Formula; Space group; Functional; Result
C16H14I2N2; No. 14; r²SCAN+rVV10; "hole mass along the b-axis 1.8 mₑ; hole effective mass at 4 degrees from the crystallographic c direction 3.2 mₑ; hole mass 4° off the bc-plane normal 14 mₑ"
Nd2MoO4(SeO3)2; No. 2; r²SCAN; "Nd 5d PDOS per atom integrated over occupied states 1.1; barycentre of the filled part of the Nd 5d band referenced to the valence band edge E_v -3.42 eV; Mo 4d PDOS per atom integrated over occupied states 3.4; barycentre of the filled part of the Mo 4d band referenced to the valence band edge E_v -4.30 eV; Se 4p PDOS per atom integrated over occupied states 2.1; barycentre of the filled part of the Se 4p band referenced to the valence band edge E_v -4.84 eV"